Cl substituting for Si at the coincidence interface of Pnma NiSi(010) with two sheets of graphene, a single solute atom per 1.13 nm², 4:21 in-plane cell ratio, misoriented by 12.6°, graphene strained 2.4%/1% by r²SCAN+rVV10 (remark: not checked against measurements; an idealized interface, with no sites tried inside the graphene) -> E_seg^FS, substitutional solute from bulk NiSi to the NiSi fracture surface (negative = bound) -4.21 eV